amorphous MoO3 with 4.1 OH/nm² (model of the native oxide on Mo), reaction O-[C3H9Si]* + Hf(NMe2)4 → O-Hf(NMe2)3* + [C3H9Si]NMe2 (Hf(NMe2)4 = tetrakis(dimethylamido)hafnium) at a full inhibitor layer of (dimethylamino)trimethylsilane (bound by SiMe3(NMe2) + H* → SiC3H9* + C2H7N; 2.7 per nm²), less one molecule per cell,, 1.46 nm² surface unit cell by r2SCAN+rVV10 (remark: not checked against measurements; may be too low, as electrons probably enter the slab's coarsely sampled conduction band; one patch of a glass that a learned potential made) => ΔE_rxn (separated reactants → adsorbed products) -0.42 eV